DFT results

Compound & Space group & Method & Incompressibility [GPa] \\
\hline
Cu2ZnSiTeS3 & Cm & r²SCAN & 76 \\